crystal, space group, case, functional, remark, result
MgAg5Zn, P4/mmm, "neutral Zn-on-Ag antisite (11-fold site), 28-atom cell", HSE06, -, electronic density of states near the Fermi level (within about 0.4 eV) 0.263 states/eV per atom
Gd5 Sb3, "P63/mcm, hexagonal", "neutral Sb self-interstitial, supercell size: 32 atoms, chemical potential limit: Gd-rich", MACE-MPA-0 (machine-learned potential), -, defect formation energy 1.00 eV
Al1 O6 Sr2 Ti1, "Fm-3m, cubic", "Ba dopant on a Sr site, 1 out of 8", r2SCAN+SOC, doubtful: it includes the strain energy of another functional's geometry, substitution energy 0.58 eV
Ni2AuSe3, P-3m1, "In substituting for Au, 1 in 6", PBEsol, -, electronic density of states near the Fermi level (within about 0.4 eV) 0.326 states/eV per atom
Ga1 Hf2 Zn3, "Pmm2, orthorhombic", "neutral Hf vacancy defect (next to 2 Ga, 2 Hf and 10 Zn), 36-atom supercell", r2SCAN+SOC, -, electronic density of states near the Fermi level (within about 0.4 eV) 0.423 states/eV per atom
(010)-oriented Ni5 Ta2 surface, "Ibam, orthorhombic", 10.9-Å-thick slab, MS0, -, electronic density of states near the Fermi level (within about 0.2 eV) 0.919 states/eV per atom
Al2 N1 Sc6, "Fm-3m, cubic", -, r2SCAN, -, a 8.866 angstrom; theoretical density 3.219 g/cm^3; nearest-neighbor distance averaged over all atoms 2.388 angstrom; average Sc nearest-neighbor distance 2.174 angstrom
Fe2Pd4Ni5, C2/m, -, HSE06, "doubtful: the cells may be in different spin or electronic states, so their differences needn't come from the stated change", V/N 13.1 Å^3/atom
Cr1 Hf1 Pt6, "P4/mmm, tetragonal", "Zr dopant on a Hf site, 1 out of 4", HSE12s, -, electronic density of states near the Fermi level (within about 0.4 eV) 0.408 states/eV per atom; spin polarization near the Fermi level -19.72 %; total magnetic moment per cell 19.34 Bohr magnetons; maximum local spin moment 3.582 Bohr magnetons
Fe5 Ni2 Pd2 Pt1, "P4mm, tetragonal", -, MACE-MPA-0 (machine-learned potential), -, elastic stiffness c44 104.4 GPa; Poisson's ratio (Voigt–Reuss–Hill average) 0.308
SrRuP2O8, C2/m, -, r2SCAN+D3(BJ)-ATM, -, maximum local spin moment 1.246 Bohr magnetons
TaPd5Zn4, P4/mmm, "(110) surface, 8.0 Å film", HSE06, -, electron work function 4.34 eV